Computed values

Within DFT-r2SCAN, diffusion of the interstitial F along the (114)[1-10] symmetric tilt grain boundary in C11b MoSi2 (remark: not checked against measurements; some host atoms leave their sites in the lowest form) is found to have a ΔE_seg (reference: same defect in bulk MoSi₂, negative = segregation favored) of -3.27 eV.